Q: What does HSE06+rVV10 on r2SCAN+rVV10 geometries give for Ru single atom on freestanding 1H-MoS2 (monolayer) with a 21.8° tilt grain boundary of 5-7 dislocation cores and S-S bonds (remark: not checked against measurements; a trap on the path costs more to leave; assumes that the spin changes freely; leaving the opening costs more)?
A: The barrier to pass through the sheet from where it lands is 0.24 eV.

Task: estimate the ωB97M-V//ωB97X-D3(BJ) result for the TaCl3Br + Br⁻ channel of DEA to gaseous TaCl3Br2 (remark: not checked against measurements).
Answer: thermochemical threshold energy at 0 K -0.51 eV

Q: What does r2SCAN-D4//PBE0-D3(BJ) give for the gas-phase reaction Al(iPr-amd)I2 → Al(CH3)I2 + CH3CH(CH3)NC(CH3)NCHCH3 (iPr-amd: N,N'-diisopropylacetamidinate) (remark: not checked against measurements)?
A: The reaction enthalpy at 298 K is 286.7 kJ/mol.

Q: What does r2SCAN+rVV10 give for H2S adsorbed on bare wurtzite ZnO(10-10) (coverage 0.75 per nm², reacted: split into SH (on Zn) and H (on O), 1 S-H bond opened)?
A: The nonlocal dispersion term of the adsorption energy is -0.16 eV.

Task: estimate the transition-state theory on optB88-vdW//r2SCAN+rVV10 result for tetrakis(dimethylamido)hafnium adsorbed on H-terminated Si0.5Ge0.5(100)-(2×1) (one H per dimer atom) (lateral cell area 1.22 nm², under 10 Pa of gas) (remark: not checked against measurements; one random arrangement of the alloy).
Answer: log10 of the equilibrium fractional coverage by the intact molecule, ignoring reactions (250 °C) -7.5

Task: estimate the r2SCAN ΔSCF on r2SCAN+rVV10 geometries result for a C atom (bonded to 3 H and C; one of 2 alike) of intact adsorbed ZnEt2 on clean (001) face of TiSi2 in the C54 structure (surface coverage 0.64 nm⁻²) (remark: not checked against measurements; the thin slab distorts; the surface is metastable, as it has a lower form).
Answer: core-level C 1s binding-energy shift (relative to C bonded to 3 H and C in gaseous ZnEt2, after adding the adsorbate-free surface's work function) -1.65 eV, initial-state part of the C 1s shift (relative to C bonded to 3 H and C in gaseous ZnEt2, after adding the adsorbate-free surface's work function) 0.30 eV and final-state (screening) part of the C 1s shift (relative to C bonded to 3 H and C in gaseous ZnEt2, after adding the adsorbate-free surface's work function) -1.95 eV

Q: What does r2SCAN ΔSCF on r2SCAN+rVV10 geometries give for a surface Al atom (bonded to 6 Ni and 4 Al, and to S of the adsorbate; level with the adsorbate-free surface's top heavy atom; one of 2 alike) beside reacted COS (split into CO (on Ni) and S (on Al and Ni)) on clean (110)-oriented NiAl surface (surface coverage 1.08 nm⁻²) (remark: its lab check passed, but had no case like this; other products may be lower)?
A: The core-level Al 2p3/2 binding-energy shift (relative to the substrate's own line) is 0.37 eV, the initial-state part of the Al 2p3/2 shift (relative to the substrate's own line) is 0.53 eV and the final-state (screening) part of the Al 2p3/2 shift (relative to the substrate's own line) is -0.16 eV.

Task: estimate the r2SCAN+rVV10//rev-vdW-DF2 result for H2(ads) → 2 H(ads) on mixed-terminated (Si/Ti) Ti5Si3(0001) (remark: the same calculation in rev-vdW-DF2 missed its lab check; run without spin, with rev-vdW-DF2's change with spin added; the program warned about an electronic state; the saddle is mainly another motion than the bond's breaking).
Answer: activation barrier from the adsorbed reactant 0.10 eV and energy of the transition state relative to the gas-phase reactant -0.32 eV